Calculated properties

## tetragonal Co$_{2}$NiGe$_{2}$ [P4/mbm, No. 127], at a pressure of 20 GPa
SG4 results
DOS within ~0.2 eV of E$_{F}$: 0.636 states/eV per atom

## TiAu4 [I4/m], +1.5% uniaxial strain along [100]
DFT-HSE06 results
volume per atom: 16.9 Å^3/atom

## rhombohedral WMoIn$_{2}$N$_{6}$ [R3, No. 146]
DFT-PBEsol results
incompressibility: 175 GPa

## Ba2HfO4 [I4/mmm], -0.5% biaxial strain in the (110) plane
rVV10 results
computed lowest direct bandgap: 3.527 eV

## rhombohedral Ru$_{7}$V$_{6}$ [R$\bar{3}$m, No. 166], uniaxial strain ε = +1.5% along [0001]
DFT-r2SCAN results
unit-cell parameter a: 4.738 Å
unit-cell parameter c: 27.04 Å
density: 9.602 g cm⁻³
average nearest-neighbor distance: 2.486 Å
shortest bond length from Ru to its first coordination sphere: 2.389 Å
distance from Ru to its farthest first-shell neighbor: 2.988 Å

## Ti3Co2Cu [P-3m1]
DFT-r2SCAN results
unit-cell parameter a: 4.263 Å
unit-cell parameter c: 5.240 Å
density: 6.544 g cm⁻³
average nearest-neighbor distance: 2.603 Å

## r-BN, at a pressure of 3 GPa
DFT-r2SCAN results
remark: doubtful
directionally averaged hole effective mass (harmonic mean): 0.912 m_e

## Xe [Im-3m], at 0.5 GPa
r2SCAN+D4 results
computed bandgap energy: 6.94 eV
lab value: Xe (solid, Fm-3m) at ambient pressure: band gap = 9.28 eV (exciton absorption spectrum)